| compound | case | functional | remark | core-level Cl 2p3/2 binding-energy shift (relative to Cl bonded to Ta in gaseous TaCl5, a mean over 5 such atoms) [eV] | initial-state part of the Cl 2p3/2 shift (relative to Cl bonded to Ta in gaseous TaCl5, a mean over 5 such atoms) [eV] | final-state (screening) part of the Cl 2p3/2 shift (relative to Cl bonded to Ta in gaseous TaCl5, a mean over 5 such atoms) [eV] |
|---|---|---|---|---|---|---|
| α-cristobalite SiO2 (101) with silanol number αOH = 4.9 nm⁻² (single silanols) | Cl atom (in C2H5Cl3Ta; bonded to Ta; accepting an H bond from O; one of 3 alike) of the adsorbed product of the step O-TaCl4* + BEt3 → O-TaEtCl3* + BEt2Cl (earlier: TaCl5 binds at O-H and loses Cl as HCl), coverage 0.61 × 10¹⁴ cm⁻² | r2SCAN ΔSCF on r2SCAN+rVV10 geometries | not checked against measurements; the product may have lower forms | -1.04 | -0.44 | -0.60 |